NO* → N* + O* on O-precovered Ir(111) (9.7 O atoms/nm²), A = 1.03 nm² by rev-vdW-DF2 (remark: this method missed its lab check on clean surfaces' barriers; the layer rearranges into a higher form than its reference, and a lower one may exist; the barrier may be too high, as the path starts above the reactants' lowest state; the search may have missed a lower arrangement of the layer) => activation barrier relative to the adsorbed reactant 2.23 eV, E_a of the reverse step, with the products adsorbed apart as the reference 1.32 eV
SiI3N(C(CH3)(NCH3))(CH3)_ad → Me-amd_ad + SiI3_ad at the (100) surface of Ni2Si (δ phase, Ni-terminated, b < a < c), Me-amd: N,N'-dimethylacetamidinate by harmonic transition-state theory on RPBE//rev-vdW-DF2 (remark: a lower, chelated state may have been missed; the path may rise further; only an estimate, as no saddle converged; further bonds break past the saddle) => log10(k_f/s⁻¹) at 200 °C 11.1, log10(k_f/s⁻¹) at 300 °C 11.4, log10(k_f/s⁻¹) at 400 °C 11.6
amorphous 4:1:1 indium-gallium-zinc oxide, In atom (neighbours O at 2.10, 2.11, 2.13 and 2.31 Å; H at 1.82 and 2.29 Å; nearest metal In at 3.17 Å; 1.82 Å from the defect) at an O vacancy holding two H (charge 0; as two H on metals; the missing O was bonded to 3 In and 1 Zn; nearest metals In at 2.1 Å, In at 2.1 Å, In at 2.1 Å, In at 3.3 Å and In at 3.8 Å) by r²SCAN ΔSCF (remark: not checked against measurements; a learned potential made the glass; includes a lasting rearrangement of the glass) => ΔE_B(In 3d) with respect to the pristine-film In average -0.03 eV
amorphous 10:1:1 indium-gallium-zinc oxide, pristine structure by r²SCAN (remark: such values missed their lab check; a learned potential made the glass) => per-sample mean magnitude of the ¹⁷O nuclear quadrupole coupling constant C_Q, averaged across 4 quenched samples 3.05 MHz, average magnitude of the ¹⁷O quadrupole coupling constant C_Q, lowest of 4 melt-quenched structures 2.95 MHz, mean absolute ¹⁷O quadrupolar coupling constant C_Q (maximum of 4 quenched samples) 3.16 MHz, scatter (1σ) of the mean size of the quadrupole coupling C_Q of ¹⁷O (over 4 quenched samples) 0.09 MHz, mean size of the quadrupole coupling C_Q of ⁶⁷Zn (mean over 4 quenched samples) 21.2 MHz, mean size of the quadrupole coupling C_Q of ⁶⁷Zn (lowest of 4 quenched samples) 15.8 MHz